Simulation summary

Task: estimate the HISS result for the (101̄1) ScPt₃Ga₃ surface in R3̄, No. 148 (11.0 Å thick).
Answer: calculated band gap 0.00 eV

Task: estimate the HISS result for HfZr2Ru3Co3Al3 in Imm2.
Answer: calculated band gap 0.95 eV

Q: What does DFT (PBEsol) give for Pd₂Au₅Hg₂ in C2/m, No. 12?
A: The calculated band gap is 0.00 eV.

Task: estimate the r2SCAN meta-GGA result for ordered Pb₅MgTe₂.₅Se₃S₀.₅ in I4mm, No. 107.
Answer: calculated band gap 0.45 eV

Q: What does HSE06 hybrid DFT give for a (11-20) film of NaAcTe₂ (roughly 9 Å in thickness, a {110} face of the cubic parent, outermost actinium substituted with bismuth)?
A: The calculated band gap is 1.79 eV.

Q: What does r²SCAN+rVV10 give for ordered Hf₀.₅Ti₁.₅Pd in P4mm, No. 99?
A: The calculated band gap is 0.00 eV.

Task: estimate the HSE06 hybrid DFT result for the (010) Ni₆GaAl₅ surface in Cmmm, No. 65 (12.2 Å thick).
Answer: calculated band gap 0.00 eV

Task: estimate the r2SCAN meta-GGA result for CdAl₄SbP₃Se in Pm, No. 6.
Answer: calculated band gap 0.91 eV